ωB97X-D3(BJ) run on gaseous RhMe(CO)⁻, doublet, anion of: carbonyl(methyl)rhodium finished: q_Hirshfeld(Rh) = -0.10 e, Hirshfeld charge of the methyl ligand = -0.50 e, Hirshfeld partial charge on the carbonyl (CO) ligand = -0.39 e, integrated spin density on the Rh atom (Hirshfeld partitioning) = 1.06, methyl Hirshfeld spin population = 0.01, Hirshfeld N_α − N_β for the carbonyl ligand = -0.07
ωB97X-D3(BJ) run on gaseous Rh(hfac)⁻, doublet, anion of: (hexafluoroacetylacetonato)rhodium finished: q_Hirshfeld(Rh) = 0.11 e, Hirshfeld charge on the hexafluoroacetylacetonato ligand = -1.11 e, integrated spin density on the Rh atom (Hirshfeld partitioning) = 1.55, Hirshfeld spin population on the hexafluoroacetylacetonato ligand = -0.55
ωB97X-D3(BJ) run on gaseous RhCp(C2Me2), name: (2-butyne)(cyclopentadienyl)rhodium finished: q_Hirshfeld(Rh) = 0.26 e, Hirshfeld charge of the cyclopentadienyl ligand = -0.10 e, Hirshfeld charge on the 2-butyne ligand = -0.15 e
ωB97X-D3(BJ) run on gaseous Rh(SiH3)(CO)3⁻, doublet, anion of: tricarbonyl(silyl)rhodium finished: q_Hirshfeld(Rh) = 0.02 e, Hirshfeld charge of the silyl group = -0.28 e, Hirshfeld charge per carbonyl ligand = -0.25 e, integrated spin density on the Rh atom (Hirshfeld partitioning) = 0.40, Hirshfeld-partitioned spin population of the silyl substituent = 0.17, Hirshfeld spin population per carbonyl ligand = 0.14
ωB97X-D3(BJ) run on gaseous RhH2Cl⁻, doublet, anion of: chlorodihydridorhodium finished: q_Hirshfeld(Rh) = -0.10 e, Hirshfeld (stockholder) charge of each H atom = -0.17 e, q_Hirshfeld(Cl) = -0.57 e, integrated spin density on the Rh atom (Hirshfeld partitioning) = 1.00, Hirshfeld spin population on each H atom = 0.00, integrated spin density on the Cl atom (Hirshfeld partitioning) = 0.01
ωB97X-D3(BJ) run on gaseous Rh(PH3), name: (phosphine)rhodium finished: q_Hirshfeld(Rh) = -0.02 e, q_Hirshfeld(PH3) = 0.02 e, integrated spin density on the Rh atom (Hirshfeld partitioning) = 1.01, spin population on the PH3 fragment from Hirshfeld analysis = -0.01
ωB97X-D3(BJ) run on gaseous RhF5⁻, doublet, anion of: rhodium pentafluoride finished: q_Hirshfeld(Rh) = 0.73 e, Hirshfeld q_min(F) = -0.36 e, highest net charge on an individual fluorine atom from Hirshfeld population analysis = -0.29 e, integrated spin density on the Rh atom (Hirshfeld partitioning) = 0.76, minimum Hirshfeld spin population on any F atom = -0.03, maximum Hirshfeld spin population ρ_s(F) = 0.07
ωB97X-D3(BJ) run on gaseous RhMe3, name: trimethylrhodium finished: q_Hirshfeld(Rh) = 0.37 e, Hirshfeld fragment charge per coordinated methyl group = -0.12 e
ωB97X-D3(BJ) run on gaseous Rh(acac)(chd)⁺, doublet, cation of: (acetylacetonato)(1,3-cyclohexadiene)rhodium finished: q_Hirshfeld(Rh) = 0.59 e, Hirshfeld charge of the acetylacetonate ligand = -0.05 e, Hirshfeld charge on the 1,3-cyclohexadiene ligand = 0.46 e, integrated spin density on the Rh atom (Hirshfeld partitioning) = 0.95, Hirshfeld spin population on the acetylacetonato ligand = 0.03, Hirshfeld spin population on the 1,3-cyclohexadiene ligand = 0.01
ωB97X-D3(BJ) run on gaseous Rh(CO)2⁺, singlet, cation of: dicarbonylrhodium (remark: a ground state's spin is unsure) finished: q_Hirshfeld(Rh) = 0.62 e, Hirshfeld charge per carbonyl ligand = 0.19 e
ωB97X-D3(BJ) run on gaseous Rh(allyl)(CO)2⁺, doublet, cation of: (allyl)dicarbonylrhodium finished: q_Hirshfeld(Rh) = 0.48 e, Hirshfeld partial charge on the allyl moiety = 0.24 e, Hirshfeld charge per carbonyl ligand = 0.14 e, integrated spin density on the Rh atom (Hirshfeld partitioning) = 0.99, Hirshfeld spin population on the allyl ligand = 0.00, Hirshfeld spin population per carbonyl ligand = 0.01
ωB97X-D3(BJ) run on gaseous Rh(acac)(C2H4), name: (acetylacetonato)(ethylene)rhodium finished: q_Hirshfeld(Rh) = 0.33 e, Hirshfeld charge of the acetylacetonate ligand = -0.21 e, stockholder (Hirshfeld) charge on the coordinated ethene = -0.12 e